Computed values

Formula & Symmetry & Functional & Result \\
\hline
InAl3N4 & Cm & DFT (r2SCAN) & largest longitudinal piezoelectric stress constant 1.13 C/m2; maximum d_33 over all directions 4.4 pC/N; largest piezoelectric shear constant d 7.1 pC/N; magnitude of the piezoelectric charge constant under hydrostatic pressure 0.4 pC/N; effective g_33 along the optimum direction 47.5 mV m/N; square of the maximum thickness-mode electromechanical coupling factor 4.0 % \\
TlAgTeO3 & Iba2 & r²SCAN+rVV10 and r²SCAN & largest longitudinal piezoelectric stress constant 1.02 C/m2; maximum d_33 over all directions 29.1 pC/N; largest piezoelectric shear constant d 27.6 pC/N; magnitude of the piezoelectric charge constant under hydrostatic pressure 16.5 pC/N; effective g_33 along the optimum direction 181 mV m/N; square of the maximum thickness-mode electromechanical coupling factor 15.0 % \\
Ag2CuPS4 & I-4 & DFT (r2SCAN) & largest longitudinal piezoelectric stress constant 0.55 C/m2; magnitude of the piezoelectric charge constant under hydrostatic pressure 0.0 pC/N \\
orthorhombic LiV2O5 & Pmn21 & r²SCAN+U and HSE06 & largest longitudinal piezoelectric stress constant 0.94 C/m2; maximum d_33 over all directions 6.5 pC/N; largest piezoelectric shear constant d 12.8 pC/N; magnitude of the piezoelectric charge constant under hydrostatic pressure 8.8 pC/N; effective g_33 along the optimum direction 67.0 mV m/N; square of the maximum thickness-mode electromechanical coupling factor 4.3 % \\
Al(OH)3 & P212121 & DFT (r2SCAN) & largest longitudinal piezoelectric stress constant 0.07 C/m2; maximum d_33 over all directions 0.4 pC/N; largest piezoelectric shear constant d 1.8 pC/N; magnitude of the piezoelectric charge constant under hydrostatic pressure 0.0 pC/N; effective g_33 along the optimum direction 7.2 mV m/N; square of the maximum thickness-mode electromechanical coupling factor 0.0 % \\
melilite-type Na2LiBe2F7 & - & DFT (r2SCAN) & largest longitudinal piezoelectric stress constant 0.10 C/m2; magnitude of the piezoelectric charge constant under hydrostatic pressure 0.0 pC/N; square of the maximum thickness-mode electromechanical coupling factor 0.2 % \\
tetragonal BaCu4TiO(PO4)4 & P4212 & r²SCAN and HSE06 & largest longitudinal piezoelectric stress constant 0.00 C/m2; maximum d_33 over all directions 0.0 pC/N; largest piezoelectric shear constant d 0.1 pC/N; magnitude of the piezoelectric charge constant under hydrostatic pressure 0.0 pC/N; effective g_33 along the optimum direction 0.0 mV m/N; square of the maximum thickness-mode electromechanical coupling factor 0.0 % \\
defect chalcopyrite HgGa2S4 & - & DFT (r2SCAN) & largest longitudinal piezoelectric stress constant 0.39 C/m2; maximum d_33 over all directions 6.5 pC/N; largest piezoelectric shear constant d 12.0 pC/N; magnitude of the piezoelectric charge constant under hydrostatic pressure 0.0 pC/N; effective g_33 along the optimum direction 63.1 mV m/N; square of the maximum thickness-mode electromechanical coupling factor 1.8 % \\
rhombohedral ZnScGaO4 & R3m & DFT (r2SCAN) & largest longitudinal piezoelectric stress constant 0.46 C/m2; maximum d_33 over all directions 2.8 pC/N; largest piezoelectric shear constant d 5.1 pC/N; magnitude of the piezoelectric charge constant under hydrostatic pressure 0.3 pC/N; effective g_33 along the optimum direction 22.8 mV m/N; square of the maximum thickness-mode electromechanical coupling factor 0.5 % \\
trigonal SrMnIrO6 & P312 & r²SCAN+U and HSE06 & largest longitudinal piezoelectric stress constant 0.09 C/m2; maximum d_33 over all directions 0.1 pC/N; largest piezoelectric shear constant d 4.3 pC/N; magnitude of the piezoelectric charge constant under hydrostatic pressure 0.0 pC/N; effective g_33 along the optimum direction 0.8 mV m/N; square of the maximum thickness-mode electromechanical coupling factor 0.0 % \\
MgTa2S4 & Imm2 & DFT (r2SCAN) & largest longitudinal piezoelectric stress constant 0.15 C/m2; maximum d_33 over all directions 3.5 pC/N; largest piezoelectric shear constant d 9.0 pC/N; magnitude of the piezoelectric charge constant under hydrostatic pressure 0.8 pC/N; effective g_33 along the optimum direction 31.1 mV m/N; square of the maximum thickness-mode electromechanical coupling factor 0.1 % \\
trigonal HgGeSe & P3m1 & r²SCAN+rVV10 and r²SCAN & largest longitudinal piezoelectric stress constant 0.50 C/m2; maximum d_33 over all directions 49.7 pC/N; magnitude of the piezoelectric charge constant under hydrostatic pressure 18.1 pC/N; effective g_33 along the optimum direction 385 mV m/N; square of the maximum thickness-mode electromechanical coupling factor 11.3 %; peak electromechanical coupling k² of the shear thickness mode 16.6 % \\